| formula | space group | case | theory | remark | result |
|---|---|---|---|---|---|
| the reaction Al(CH3CH(CH2)CH3)F2* → Al(CH3CH(CH2)CH3)F* + F* on Al-terminated NiAl(100) | - | - | optB88-vdW//rev-vdW-DF2 | the same calculation in rev-vdW-DF2 missed its lab check | activation barrier relative to the adsorbed reactant 0.39 eV; transition-state energy referenced to the vapor-phase reactant -2.37 eV |
| amorphous InGaZnO$_4$ with a surface OH density of 6.9 nm⁻² | - | band of the bend of OH bonded to two Zn (mixed with the twist of SiH2 bonded to two O; torsion of OH bonded to Si; the higher in wavenumber of 2 such; one mode per cell) at the reacting site after the step O-SiH3* + H2O → O-SiH2(OH)* + H2 (earlier: SiH3(NiPr2) binds at O-H and loses NiPr2 as HNiPr2), cell area 1.2 nm² | GGA-PBEsol | such values missed their lab check in r2SCAN+rVV10; one small patch, and a learned potential made the glass; the product may have lower forms | harmonic wavenumber 811 cm⁻¹ |
| HfO$_2$/SiO$_2$/Si$_{0.5}$Ge$_{0.5}$(001) (channel strained to Si) | - | O atom (bonded to 3 Hf at 2.08 to 2.16 Å; 4.3 Å into the amorphous HfO2 from the SiO2/HfO2 interface nearest the channel's upper face) in a stack | r²SCAN ΔSCF on HSE06 geometries | atoms' shifts narrowly missed their lab check; one small model of the interface; the alloy is an ordered stand-in; a final state kept from drawing electrons into an empty level; includes this model's interface dipole | O 1s binding energy minus its mean inside the amorphous SiO$_2$ on the top side of the channel -1.71 eV |
| CHCHCHCHCC* + O* → CCHCHCHCC* + OH* step on the (100) surface of Rh | - | - | rev-vdW-DF2 | this method missed its lab check | barrier height from the separately adsorbed reactants 0.90 eV |
| bixbyite yttrium sesquioxide | - | defect pair of an Y vacancy and Hf at the Y position, q = -1, S = 1/2, 6-fold and 6-fold coordinated Y sites with mean O–Y distances of 2.28 and 2.28 Å, approximate C1 symmetry | HSE | this charge is never the stable one | total hafnium spin population 0.00 electrons; total oxygen spin population 1.02 electrons; total yttrium spin population -0.02 electrons |
| WC (tungsten monocarbide) | P$\bar{6}$m2, #187 | free-standing (0001) slab, 1.28 nm thick,, 9 atomic layers thick, W-terminated top and bottom, top side covered with 6.8 ordered O adatoms per nm², current in the [11$\bar{2}$0] direction at 300 K | PBEsol on rescaled r²SCAN geometries | not checked against measurements | Sharvin conductance per width G$_{Sh}$/W at a Fermi-level offset of -0.2 eV 6.42 G₀/nm; Sharvin conductance per width G$_{Sh}$/W at a Fermi-level offset of -0.1 eV 6.57 G₀/nm; Sharvin conductance per width G$_{Sh}$/W at a Fermi-level offset of +0.1 eV 5.66 G₀/nm; Sharvin conductance per width G$_{Sh}$/W at a Fermi-level offset of +0.2 eV 5.80 G₀/nm |
| amorphous In-Ga-Zn-O (In:Ga:Zn = 2:1:1) | - | metal with a share of the trapped electrons at an O vacancy (charge 0) | HSE06 on r²SCAN geometries | such values missed their lab check, which had only other elements; a learned potential made the glass; some sites may ionize in a larger cell; some sites include a lasting rearrangement of the glass | mean absolute nuclear quadrupole coupling constant C_Q of indium-115 across 35 sites where that atom is indium 252 MHz; minimum magnitude of the ¹¹⁵In quadrupolar coupling constant C_Q over 35 In sites 136 MHz; largest absolute ¹¹⁵In quadrupole coupling constant C_Q among 35 sites where the atom is In 433 MHz; site-to-site variation in the absolute ¹¹⁵In quadrupole coupling constant C_Q (1σ, 35 indium sites) 81 MHz; average absolute ¹¹⁵In quadrupole coupling constant C_Q for the 20 sites where In is bonded to 4 O 253 MHz |
| amorphous In-Ga-Zn-O (In:Ga:Zn = 5:1:3) | - | In atom (neighbours O at 2.04, 2.09, 2.10, 2.15 and 2.15 Å; nearest metal In at 3.08 Å; 2.69 Å from the defect) at an O vacancy with one H 2.3 Å away (charge 0; as H on metal; the missing O was bonded to 3 In and 1 Zn; the metals nearest to the vacant site are In at 1.9 Å, In at 2.0 Å, In at 2.7 Å, Zn at 2.7 Å and In at 3.4 Å) | r²SCAN | not checked against measurements; a learned potential made the glass; the structure isn't a minimum in HSE06; this method's Ga and In couplings were 30 to 70% too small in two measured radicals; the isotropic part lacks core polarization; this form is never the stable one in HSE06 | A$_{iso}$(¹¹⁵In) -29.5 MHz; ¹¹⁵In HFCC (smallest-magnitude principal component) -26.5 MHz; second-strongest principal hyperfine coupling to the indium-115 nucleus -30.6 MHz; largest-magnitude principal value of the ¹¹⁵In hyperfine tensor -31.4 MHz |